Computed values

| formula | space group | functional | result |
|---|---|---|---|
| Li2MgHgF6 | #146 | PET-MAD-S 1.6 (machine-learned potential) | minimum optical phonon frequency ω_min at the Γ point (imaginary modes negative) 94.27 1/cm |
| CoAuIn3 | P3m1 | DFT (r2SCAN) | mean density of states in a window of roughly ±0.2 eV centred on E_F 0.321 states/eV per atom; free-carrier plasma energy averaged over all directions 4.202 eV; Drude ħω_p (ab-plane component) 4.629 eV; unscreened plasma frequency along c 3.179 eV; ⟨ρλ⟩ (orientational average) 19.35 10⁻¹⁶ Ω m²; resistivity–mean free path product in the basal plane 16.12 10⁻¹⁶ Ω m² |